DFT results

Crystal; Space group; Theory; Remark; Near-Fermi-level density of states (DOS, window half-width ≈ 0.4 eV) [states/eV per atom]
Nb6CN5; C2/m, monoclinic; DFT (PBEsol); doubtful: the cells may differ in a second way, such as a distortion that only some of them made, so their differences needn't come from the stated change; 0.383
LiInTaP3; Ama2, orthorhombic; DFT (PBEsol); -; 0.345